the gas-phase dissociative electron attachment e⁻ + CFBrI2 → CFBrI⁻ + I | PBE0-D3(BJ)//ωB97X-D3(BJ) (remark: not checked against measurements) | E_th (thermochemical, 0 K) -0.51 eV
the gas-phase dissociative electron attachment e⁻ + ZrClI → ZrCl⁻ + I | ωB97M-V//ωB97X-D3(BJ) (remark: not checked against measurements) | E_th (thermochemical, 0 K) 2.68 eV
alpha-Al2O3 [R-3c], interstitial F, in the growth that favours it most, with chemical potentials relative to the elements of -2.96 eV for F | r2SCAN with HSE06 band edges (remark: a lower state may be missing; an unsure finite-size correction; not checked against measurements) | defect formation energy at the valence band maximum (q = +3) 1.39 eV
gas-phase silylation Al(CH3CH(CH3)O)(CH3)2 + Si2H6 → Al(SiH3)(CH3)2 + SiH3OCH(CH3)2 | PW6B95-D3(BJ)//ωB97X-D3(BJ) (remark: not checked against measurements) | H(products) − H(reactants) at 298 K 55.1 kJ mol⁻¹
gas-phase negative ion formation via e⁻ + SnH2(CF3) → SnH(CF3)⁻ + H | r2SCAN-D4//ωB97X-D3(BJ) (remark: not checked against measurements) | E_th (thermochemical, 0 K) 0.14 eV
substitutional phosphorus on an tantalum site in a-Ta2N, mean over sites | r2SCAN meta-GGA (remark: not checked against measurements; a learned potential made the glass; some hops differ from the host atom's; only 1 site gave a value; sites were chosen for an easy hop of the host's atom) | defect-pair binding energy with a neighbouring V_Ta (positive: attractive, negative: repulsive) 0.63 eV | ΔQ relative to Ta self-diffusion (ΔE_m − E_b, vacancy mechanism, E_b > 0 for attraction) -0.92 eV
the reaction H2* + O* → OH* + H* on Mo(110) | optB88-vdW//rev-vdW-DF2 (remark: not checked against measurements) | reaction energy with each species adsorbed separately 0.12 eV
amorphous SiO2 with 4.1 Si-CH3 per nm², etch step (*O)3Si(CH3) + HF(g) → (*O)2SiF(CH3) + *OH (HF breaking the Si-O back bond), at the Si that starts bonded to O at 1.62, O at 1.64, O at 1.67 and C at 1.85 Å, whose 1.62 Å bond breaks, 1.45 nm² cell | HSE06-D3(BJ)//r2SCAN+rVV10 (remark: not checked against measurements; may include the release of crowding strain; one patch of a glass that a learned potential made; one site of one small amorphous model) | E(product) − E(separated reactants) -0.08 eV
cyclo[CH(SiI3)CHCHCHCH] adsorbed on δ-phase Ni2Si(100) with Ni termination (axes b < a < c) | rev-vdW-DF2 (remark: this method missed its lab check) | adsorption energy ΔE_ads (exothermic negative) -2.73 eV | formation energy w.r.t. HI(g) + SiH4(g) + CH4(g) + H2(g) 1.08 eV
diamond (carbon), F at an interstitial site | HSE06 hybrid DFT (remark: a lower state may be missing; not converged with the cell's size; this method missed its lab check on levels) | FWHM at 300 K of the luminescence from hole capture by a centre of charge -1 0.45 eV
InGaZnO4 (amorphous, quench rate = 3 K/ps), O atom (bonded to 3 In and 1 Ga; 3.81 Å from the defect) at an O vacancy (charge +2; the missing O was bonded to 2 In, 1 Ga and 1 Zn; nearest metals Zn at 2.0 Å, In at 2.4 Å, Ga at 2.6 Å, In at 2.8 Å and Zn at 3.2 Å) | LAK on r2SCAN geometries (remark: such values missed their lab check; a learned potential made the glass) | oxygen-17 quadrupolar coupling C_Q 2.25 MHz
gaseous IrCl2Br2, name: dibromodichloroiridium | CCSD(T)//ωB97X-D3(BJ) (remark: not checked against measurements; a ground state's spin is unsure) | vertical ionization potential 9.28 eV | adiabatic IE 9.00 eV | electron affinity at the fixed neutral geometry 3.57 eV | adiabatic electron affinity E_ea 4.56 eV
Ti substituting for Se in free-standing monolayer 2H-WSe2 | r2SCAN+rVV10 (remark: a lower bound, as the guest's own compounds aren't counted; not checked against measurements) | neutral defect formation energy under W-rich conditions, with μ_Ti referenced to hcp Ti 2.03 eV | neutral defect formation energy under Se-rich conditions, with μ_Ti referenced to hcp Ti 2.85 eV
diamond cubic silicon, N at an interstitial site, in its lowest form at each charge | r2SCAN meta-GGA | relaxation volume in charge state -1 with the Fermi level at the valence band maximum 10.3 Å³ | relaxation volume for q = -1, E_F at the CBM 13.1 Å³ | (dE_f/dε_∥)_min over orientations, (001) biaxial strain, tension positive, q = -1, E_F = E_VBM -79 meV/% | (dE_f/dε_∥)_max over orientations, (001) biaxial strain, tension positive, q = -1, E_F = E_VBM -78 meV/% | strain derivative of the defect formation energy for uniaxial stress along [110] (tensile strain positive), charge state -1, E_F at the VBM, minimum over defect orientations -100 meV/% | max ∂E_form/∂ε for [110] uniaxial stress, tension positive, maximum taken over orientations, charge state q = -1, ε_F = VBM 26 meV/%
bare GaAs(110), O atom (bonded to C, and to Ga of the surface) of intact adsorbed acetic acid, coverage 0.74 per nm² | r2SCAN ΔSCF on r2SCAN+rVV10 geometries (remark: its lab check passed, but had no case like this; less sure, as electrons probably drifted into a level that the hole pulls down) | binding energy E_b of the oxygen 1s level with respect to the vacuum level of the surface without adsorbates (calibrated to one measured line) 537.90 eV
gaseous CFCl2, name: dichlorofluoromethyl radical | ωB97X-D3(BJ) | ZPVE 0.243 eV
hydroxylated monoclinic HfO2(-111), with 2.3 terminal OH and 2.3 bridging OH per nm², C atom (in C7H9Ru; bonded to 3 C and Ru) of the adsorbed product of the step O-H* + Ru(EtCp)2 → O-Ru(EtCp)* + EtCpH, coverage 0.76 per nm² | HSE06 ΔSCF on r2SCAN+rVV10 geometries (remark: its lab check passed, but had no case like this; the product may have lower forms) | binding energy E_b of the carbon 1s level with respect to the vacuum level of the surface without adsorbates (calibrated to one measured line) 290.33 eV
bare Ir(111), adsorbed product of the step H2O → OH* + H* (H2O dissociates at a bond to H), coverage 0.98 per nm² | r2SCAN on r2SCAN+rVV10 geometries (remark: the product may have lower forms) | work function with the adsorbate present 5.40 eV
atomic F adsorbed on Si-terminated C54-TiSi2(111) precovered with 17.6 Si per nm², 1.36 nm² cell | r2SCAN+rVV10//rev-vdW-DF2 (remark: the same calculation in rev-vdW-DF2 missed its lab check on clean surfaces; the surface itself rearranges; the layer rearranges into a lower form than its reference; the layer has a lower arrangement that the search missed; the search may have missed a lower arrangement of the layer) | adsorption energy ΔE_ads (exothermic negative) -5.51 eV | adsorption energy penalty vs. the clean surface (positive = weaker binding) -0.66 eV
transition state for the gas-phase abstraction reaction AlF3 + CH3 → AlF2 + CH3F, doublet path | ωB97X-D3(BJ) | length of the Al-F bond being cleaved 1.80 Å | Mayer bond order of the scissile aluminum–fluorine bond 0.60 | bond-forming C···F distance 1.71 Å | Mayer's bond order for the nascent carbon-fluorine bond 0.40
a free-standing (110) film of 6 cation layers cut from tetragonal (P42/nmc) Hf0.5Zr0.5O2, indexed on a 3.6 × 3.6 × 5.2 Å cell, Hf and Zr in alternate planes, with 1 H2O taken up on each face per 26 Å² cell | HSE06 on r2SCAN+rVV10 geometries (remark: not checked against measurements; it may have no barrier to the lower form; sensitive to the arrangement of H; only metastable) | magnitude of the vacuum-level step across the film 0.02 eV | ionisation energy minus that of the adsorbate-free film (taken from the bulk valence band edge, mean of both sides) -0.98 eV
zinc-blende GaP [F-43m], interstitial Cu, with the pure elements as reservoirs | r2SCAN with HSE06 band edges (remark: a lower state may be missing; not checked against measurements) | formation energy with the Fermi level at midgap 1.79 eV | preferred defect charge q with the electron chemical potential at mid-gap 1 e
SiClF3* → SiF3* + Cl* on the Si-terminated NiSi2(111) surface | RPBE//rev-vdW-DF2 (remark: the reactant is unbound in this method, so this means little) | reaction barrier measured from the adsorbed reactant 1.01 eV
amorphous indium gallium zinc oxide with an atomic ratio of In:Ga:Zn = 2:3:1, Ga atom (neighbours O at 1.82, 1.84 and 1.87 Å; nearest metal Zn at 3.10 Å; 1.91 Å from the defect) with the most spin in its sphere at an O vacancy (charge +1; the missing O was bonded to 2 In and 2 Ga; nearest metals Ga at 1.9 Å, In at 2.3 Å, Ga at 2.5 Å, In at 2.8 Å and In at 3.6 Å) | r2SCAN meta-GGA (remark: a learned potential made the glass; it may ionize in a larger cell; this form is never the stable one in HSE06) | local s spin magnetization inside the PAW sphere 0.091 electrons | on-site p spin magnetisation within the PAW radius 0.100 electrons | d-projected spin population within the atomic PAW sphere 0.005 electrons
amorphous indium gallium zinc oxide with an atomic ratio of In:Ga:Zn = 2:1:1, In atom (neighbours O at 2.06, 2.12, 2.16, 2.18 and 2.29 Å; nearest metal In at 3.07 Å; 2.04 Å from the defect) with the most spin in its sphere at an O vacancy (charge +1; the missing O was bonded to 3 In and 1 Zn; nearest metals In at 2.0 Å, Zn at 2.1 Å, In at 2.3 Å, In at 2.3 Å and In at 3.7 Å) | r2SCAN meta-GGA (remark: not checked against measurements; a learned potential made the glass; it may ionize in a larger cell; this method's Ga and In couplings were 30 to 70% too small in two measured radicals; the isotropic part lacks core polarization; this form is never the stable one in HSE06) | ¹¹⁵In Fermi contact hyperfine coupling 1296 MHz | ¹¹⁵In hyperfine coupling tensor principal component (smallest in magnitude) 1259 MHz | middle eigenvalue of the In-115 hyperfine matrix (ordered by magnitude) 1262 MHz | principal ¹¹⁵In hyperfine coupling constant of greatest magnitude 1367 MHz
gas-phase VS homolysis to V and S | PBE0-D3(BJ)//ωB97X-D3(BJ) (remark: not checked against measurements; a ground state's spin is unsure) | bond strength (BDE, 0 K) 4.71 eV
Si-site As at the symmetric tilt grain boundary with (114) boundary plane and [1-10] tilt axis in C11b WSi2, one solute atom per 0.82 nm² | GGA-PBEsol (remark: not checked against measurements) | Rice-Wang strengthening energy per solute atom (positive = strengthening, negative = embrittling), solute in its most stable site on either fracture surface -1.31 eV
O-transfer step from adsorbed CH3C(O)O to the Cu(111) surface, CH3C(O)O* → CH3CO* + O* | rev-vdW-DF2 (remark: this method missed its lab check) | reaction barrier measured from the adsorbed reactant 1.81 eV
L12 Rh3V, averaged over orientations, single crystal with fully diffuse surfaces | PBEsol + a Boltzmann size-effect model (remark: not checked against measurements; its bulk resistivity comes from a calculation that missed its lab check) | 295 K resistivity of a square nanowire, 5 nm × 5 nm cross-section 28.1 μΩ-cm | 295 K resistivity of a square nanowire, 10 nm × 10 nm cross-section 19.1 μΩ-cm | 295 K resistivity of a square nanowire, 20 nm × 20 nm cross-section 14.5 μΩ-cm | 295 K resistivity of a square nanowire, 50 nm × 50 nm cross-section 11.8 μΩ-cm
dissociative electron attachment to gas-phase NiS producing Ni⁻ and S | ωB97M-V//ωB97X-D3(BJ) (remark: not checked against measurements) | E_th (thermochemical, 0 K) 2.27 eV
second transition state in the aqueous cleavage of the Si-N bond of SiF3-N(SiH3)2 (a cluster model of silicon nitride) by water, 3 further explicit waters, in pure water, associative path; at this point: H transfer | B3LYP-D4/C-PCM | Si-N bond distance (bond to the leaving group) 1.820 Å | modulus of the imaginary frequency ω_i 1019 1/cm
Ru(0001), with a quarter layer of O in hcp hollows (2×2), Mo atom (bonded to O and 4 Cl, and to O of the surface) of intact adsorbed MoOCl4, coverage 0.99 per nm² | r2SCAN ΔSCF on r2SCAN+rVV10 geometries (remark: not checked against measurements; at best metastable, as a reacted form is lower; less sure for a transition metal in a compound) | Mo 3d5/2 core-level shift relative to Mo bonded to O and 4 Cl in gas-phase MoOCl4, with the work function of the adsorbate-free surface added -5.18 eV | initial-state part of the Mo 3d5/2 shift (relative to Mo bonded to O and 4 Cl in gaseous MoOCl4, after adding the adsorbate-free surface's work function) -1.75 eV | final-state (screening) part of the Mo 3d5/2 shift (relative to Mo bonded to O and 4 Cl in gaseous MoOCl4, after adding the adsorbate-free surface's work function) -3.43 eV